Simulation summary

crystal  symmetry  functional  result
NiBr4  P-3m1  r2SCAN+rVV10  heat of formation -0.3 eV per atom
orthorhombic AuTe2Br  #63  optB86b-vdW  heat of formation -0.2 eV per atom
Zr2Ni3ZnGa2  P-4m2  r2SCAN+rVV10  ρ_calc 8.20 g cm⁻³; cohesive energy 4.79 eV per atom; density of states at the Fermi energy 0.478 per eV per atom
orthorhombic NiAl2  #62  r2SCAN  ρ_calc 4.76 g cm⁻³; formation energy with respect to competing phases 69 meV atom⁻¹; cohesive energy 4.41 eV per atom; density of states at the Fermi energy 0.24 per eV per atom